formula  symmetry  system  functional  remark  result  experimental value
Nb2NiBi  P21/m  +1% biaxial strain in the (010) plane  DFT-r2SCAN  -  length of lattice vector a 6.103 Å; lattice parameter b 3.653 Å; unit-cell parameter c 6.908 Å; crystallographic density Dx 10.21 g/cc; nearest-neighbor distance averaged over all atoms 2.607 Å; smallest first-neighbour distance of nickel 2.580 Å  -
CdSnP2  P-4m2  -  DFT (LDA)  -  R at 589 nm 32.98 %; refractive index at 589 nm 3.490; extinction coefficient at 589 nm 0.817; refractive index at 193 nm 1.094; extinction coefficient at 193 nm 2.476  CdSnP2 (chalcopyrite, I-42d): refractive index 3.1 (at 1600 nm)
K2TaAlO6  No. 225  [001] axis strained uniaxially by -3%  DFT-r2SCAN  -  density of states within about 0.2 eV of the Fermi energy 0.586 states/eV per atom; strain energy Es 9.758 meV atom⁻¹; σ (uniaxial, tension positive) -9.241 GPa  -
BaScAgSe3  No. 11  +1.6% (001) biaxial strain  DFT-r2SCAN  -  hole effective mass (harmonic mean over directions) 0.568 mₑ; strain energy Es 3.005 meV atom⁻¹; average in-plane stress (σxx + σyy)/2 (tensile > 0) 1.212 GPa  -
Cs2SrTe2O8  R-3m  -  DFT-HSE06  -  heat of formation -1.56 eV per atom  -
C2N2  No. 61  at 2 GPa  vdW-DF3-opt2  -  hole effective mass (harmonic mean over directions) 2.700 mₑ  -
Cr2SSe2  R-3m  -  r2SCAN-L  doubtful: it includes the strain energy of another functional's geometry  heat of formation -0.76 eV per atom  -
Ag2LiSbTe4  I-42m  -  DFT-HSE06  -  computed smallest valence-to-conduction band gap at the same k-point 0.672 eV  -
ordered AlP0.25As0.75  No. 38  -  DFT-r2SCAN  -  length of lattice vector a 3.977 Å; lattice parameter b 7.955 Å; unit-cell parameter c 11.25 Å; crystallographic density Dx 3.393 g/cc; nearest-neighbor distance averaged over all atoms 2.417 Å  -
ε-NbN  P63/mmc  -  RPA@r2SCAN  -  heat of formation -1.02 eV per atom  NbN (phase not stated): formation enthalpy -246.7 kJ/mol (298 K)
MgGeO3  No. 62  lattice parameters set to MgSiO3 values  DFT-r2SCAN  -  incompressibility 353 GPa  unstrained MgGeO3 (perovskite, Pnma): bulk modulus 229 GPa
Ti2Fe  No. 139  biaxially strained by +1.5% in the (110) plane, cell otherwise fixed  optB88-vdW  -  computed band gap 0.00 eV  -
CdNiC2O6  R-3  -  r2SCAN+rVV10  -  magnetic moment 0.20 μ_B/atom  -
Ni5MgAs  No. 123  -  LAK  doubtful: it includes the strain energy of another functional's geometry  heat of formation -0.07 eV per atom  -
ordered HfTe0.25Se0.75  No. 9  Cc atomic arrangement with 38% mixed pairs  DFT-PBEsol  -  heat of formation -1.10 eV per atom  -
Mg3S2Te  No. 164  [11-20] axis strained uniaxially by -2%  TASK  -  computed smallest valence-to-conduction band gap at the same k-point 2.859 eV  -